Calculated properties

At the vdW-DF3-opt2 level, the (110) face of tetragonal Sc2PdAg (P4/mmm) (slab thickness = 14.1 Å) (remark: doubtful: the k-mesh, or the interpolation on it, may be too coarse) shows a density of states N(E) averaged over approximately E_F ± 0.2 eV of 0.842 states/eV per atom.
At the MACE-MPA-0 (machine-learned potential) level, orthorhombic Ag2Nb3Se6Te (Amm2) (remark: without LO-TO splitting) shows a highest phonon wavenumber at q = 0 (without LO–TO splitting) of 298 cm^-1.
According to PBEsol, the (11-20) surface of TiNbAl (P63/mmc) (9.2 Å film) has a density of states N(E) averaged over approximately E_F ± 0.2 eV of 1.001 states/eV per atom.
At the HSEsol level, a (001)-oriented film of PtCu2 (around 11 angstroms thick, outermost copper swapped out for iron) shows a net magnetic moment μ of 0.66 μB per atom.
At the HSE06 level, a neutral palladium-on-nickel antisite (site 2 of 2) in orthorhombic PdNi3B2 (Fmm2) (36-atom supercell) shows a density of states N(E) averaged over approximately E_F ± 0.4 eV of 0.358 states/eV per atom.
According to LDA, iron-site zinc in MgCu2-type YbFe2 (substituted fraction x = 1/16) has a density of states N(E) averaged over approximately E_F ± 0.4 eV of 3.169 states/eV per atom, a spin polarization near the Fermi level of -27.74 %, a total spin magnetic moment of the cell of 20.42 μ_B and a largest local magnetic moment (spin contribution) of 1.483 μ_B.
According to HSE06, aluminum-site thallium in tetragonal Zr2AgAl (P4/mmm) (substituted fraction x = 1/8) (remark: doubtful: it includes the strain energy of another functional's geometry) has a substitutional energy of 1.00 eV.
At the BLYP level, the (10-10) face of rhombohedral YTaN2 (R-3m) (slab thickness = 3.7 Å) shows a workfunction of 2.29 eV.